Calculated properties

Crystal  Space group  Method  Remark  Magnetization M [μB per atom]
AgCo2SeCl3  P-4m2, tetragonal  r²SCAN  -  0.00
RbCrH4  C2/m  r2SCAN+rVV10  -  0.00
K6Te5  R-3, rhombohedral  GGA-PBE  -  0.00
Cu2SiO4  I-42m  r²SCAN  -  0.00
FeGaRh2O6  P-6m2, hexagonal  r2SCAN+U  -  0.00
ZrTi2W2  I4/mmm  GGA-PBE  -  0.00
PdGeTeO6  P312, trigonal  r²SCAN  -  0.00
Ba2GaTaO6  Fm-3m, cubic  r²SCAN  -  0.00
Pd3Pt  I4/mmm, tetragonal  r²SCAN  -  0.45
MnP-type RuP  -  HSE  -  0.00
CaY2Se4  C2/m, monoclinic  HSEsol  -  0.00
quadruple perovskite Cs4Bi2MnCl12  -  r2SCAN+U+rVV10  the magnetic order is undecided  0.00
BaInGeH  P3m1, trigonal  HSE  -  0.00
TlB3O6  C2, monoclinic  r2SCAN+rVV10  -  0.00
K2AuP  Cmcm, orthorhombic  r2SCAN+rVV10  -  0.00
CaZnOS  P6_3mc, hexagonal  r²SCAN  -  0.00
MoTeI  F-43m  rev-vdW-DF2  -  0.00
Mn2VO4  Imma, orthorhombic  r2SCAN+U  -  0.00
Mg4Mn2As2Te3  I-4m2, tetragonal  r²SCAN  -  0.00
MnFeAs2  C2/m, monoclinic  r²SCAN  -  1.43
Ca2NbN3  Cmc2_1, orthorhombic  GGA-PBE  -  0.00
Ca3N2  R-3c, rhombohedral  r²SCAN  -  0.00
CaMgCu  Pnma, orthorhombic  GGA-PBE  -  0.00
Cs2RbAlBr6  I4/m, tetragonal  r2SCAN+rVV10  -  0.00